We ran HSE06 ΔSCF on r2SCAN+rVV10 geometries on an As atom (bonded to 3 H, and to Hf of the surface) of intact adsorbed AsH3 on bare, unpassivated (-111) surface of the monoclinic polymorph of HfO2 (coverage 0.76 per nm²) (remark: its lab check passed, but had no case like this; its calibration, in a metal, may not carry over) and found that its As 3d5/2 binding energy (referenced to the vacuum level of the adsorbate-free surface, calibrated to one measured line) is 48.60 eV.

We ran r2SCAN with HSE06 band edges on interstitial Au (Au_i) in C-type La2O3 (with the pure elements as reservoirs) (remark: a lower state may be missing; not checked against measurements) and found that its formation energy ΔEf with the Fermi level at the center of the bandgap is 2.90 eV and its thermodynamically stable charge state at EF = E_VBM + Eg/2 is 1 e.

We ran LAK on r2SCAN geometries on an O atom (bonded to 3 In; 2.88 Å from the defect) at an O vacancy with one H 2.5 Å away (charge -1; as H on metal; the missing O was bonded to 4 In; the metals nearest to the vacant site are In at 1.9 Å, In at 2.0 Å, In at 2.0 Å, In at 2.4 Å and In at 3.7 Å) in amorphous InGaZnO_x (In/Ga/Zn molar ratio 4/1/1) (remark: such values missed their lab check; a learned potential made the glass; the structure isn't a minimum in HSE06; it may ionize in a larger cell; metals trap two of the electrons, and in HSE06 such forms are almost never as stable as charge +1; includes a lasting rearrangement of the glass) and found that its ¹⁷O C_Q is 5.12 MHz.

We ran ωB97M-V//r2SCAN+rVV10 on the reaction Hf* + F* + HCl(g) → HfCl* + HF(g) at a top Hf atom (originally bonded to 6 F; already out on the surface, 6.3 Å from its lattice site) on F-terminated m-HfO2(-111) (18.3 F nm⁻²) (in a rebuilt form of the surface, 1.31 nm² cell) (remark: not checked against measurements; the surface has many rebuilt forms, and lower ones may exist; the surface is metastable, as it has a lower form) and found that its ΔE_uptake of the ligand is 0.20 eV.

When a Zn atom (neighbours O at 1.99, 2.00 and 2.03 Å; H at 1.61 Å; nearest metal Zn at 2.89 Å; 1.61 Å from the defect) at an O vacancy holding one H (charge -1; as H on metal; the missing O was bonded to 2 Ga and 2 Zn; nearest metals Zn at 1.8 Å, Zn at 2.2 Å, Ga at 2.7 Å, Ga at 3.1 Å and Ga at 3.4 Å) in amorphous InGaZnO_x (In/Ga/Zn molar ratio 1/3/6) is calculated with LAK on r2SCAN geometries (remark: such values missed their lab check; a learned potential made the glass; it may ionize in a larger cell; metals trap two of the electrons, and in HSE06 such forms are almost never as stable as charge +1), the zinc-67 quadrupolar coupling C_Q is 33.8 MHz and the asymmetry parameter η of the electric field gradient tensor is 0.45.

We ran GGA-PBEsol on Ru (Fm-3m, no. 225) (in biaxial tension in (111), equal strains in the plane, free along its normal) (remark: not checked against measurements; in r2SCAN an instability sets in before the peak) and found that its ideal biaxial strength (first maximum of the true stress) is 45.9 GPa and its engineering strain at the ideal biaxial strength is 14 %.

When H at an interstitial site in amorphous In-Al oxide (In:Al = 2:1 at. ratio) is calculated with HISS (remark: a learned potential made the glass; not checked against measurements), the std. dev. over sites of the lowest single-hop barrier for the proton to move to another O, charge +1 is 0.23 eV.

We ran r2SCAN-D4//ωB97X-D3(BJ) on the gas-phase ion-pair formation e⁻ + NbCl4(OtBu) → NbCl4⁻ + OtBu⁺ (rearranged) + e⁻ (remark: not checked against measurements) and found that its 0 K thermochemical limit for the reaction is 6.97 eV.

We ran optB88-vdW//rev-vdW-DF2 on CH3CH adsorbed on the TiSi2 (131) facet terminated by silicon and titanium (C54 structure, a axis shortest, c axis longest) (remark: the same calculation in rev-vdW-DF2 missed its lab check) and found that its ΔE_form (ref. CH4(g) and H2(g)) is 0.79 eV.

When Mn on C's site in 4H-SiC (P63mc) (4H polytype, quasi-cubic (k) C site, charge +1, 2 unpaired electrons, Mn relaxed off the site, like an interstitial beside a vacancy) is calculated with r²SCAN, the Mn off-site displacement Δr is 1.03 angstrom.

We ran optB86b-vdW on r2SCAN geometries on Sb diffusing by the vacancy mechanism in WSi2 (I4/mmm, no. 139) (on Si's site, paired with a vacancy of Si) (remark: the same calculation in r2SCAN missed its lab check; may not be converged with the cell's size) and found that its activation energy for diffusion with a frozen-in vacancy concentration is -0.03 eV.

When antipolar orthorhombic (Pbca) HfO2 doped with 6.25 cat.% Ca, charge-compensated by oxygen vacancies on 3.12% of the O sites (clamped to the polar phase's (001) plane at 0% biaxial strain, in its own lowest orientation, one quasi-random Hf30Ca2O62 cell) is calculated with DFT-LDA (remark: not checked against measurements), the calculated VBM–CBM gap (counting any defect levels) is 3.67 eV.

When Zn on Sn's site next to a vacancy of O in rutile SnO2 (P42/mnm) (in its lowest form at each charge) is calculated with HSE (remark: not checked against measurements), the relaxation volume in charge state +1 with the Fermi level at the valence band maximum is 2.2 Å^3 and the defect relaxation volume in charge state +1 at EF = E_CBM is 11.0 Å^3.

When a C atom (bonded to 3 H and C; one of 3 alike) of intact adsorbed tBuNH2 on bare Cu(111) (coverage 1.14 per nm²) is calculated with r2SCAN ΔSCF on r2SCAN+rVV10 geometries (remark: not checked against measurements; the hole is probably overscreened in this small cell), the core-level C 1s binding-energy shift (relative to C bonded to 3 H and C in gaseous tBuNH2, after adding the adsorbate-free surface's work function) is -0.60 eV and the final-state (screening) part of the C 1s shift (relative to C bonded to 3 H and C in gaseous tBuNH2, after adding the adsorbate-free surface's work function) is -2.05 eV.

We ran rev-vdW-DF2 on CH3CH(CH3)OH on the hfac-covered Rh(111) surface (1.3 hfac nm⁻²) (1.57 nm² cell, hfac: hexafluoroacetylacetonate) and found that its q_Bader(ads) is 0.17 e, its change in surface work function after adsorption is -0.53 eV and its upper end of the adsorbate's harmonic vibrational spectrum is 3134 1/cm.

When the reaction Cu* + Cl* + 2 CO(g) → Cu vacancy + CuCl(CO)2(g) at a top Cu atom (originally bonded to 3 Cl) on CuCl(110) surface (1.60 nm² cell) is calculated with rev-vdW-DF2//r2SCAN+rVV10 (remark: not checked against measurements; the whole slab distorted, so it may not be the real surface), the overall reaction energy, normalised to the number of atoms removed is 0.04 eV.